First-principles data

compound	functional	nearest Ir neighbor distance in the transition-state geometry of the most favorable hop [Å]	perpendicular height at the transition state for the most favourable hop, referenced to the clean surface's highest atom [Å]	net atomic charge from Bader analysis at the saddle of the easiest hop [e]	abs(μ$_{spin}$) on the adatom (Hirshfeld, easiest-hop saddle) [μB]
single boron atom on the (100) face of iridium	r²SCAN+rVV10	1.93	1.35	0.57	0.00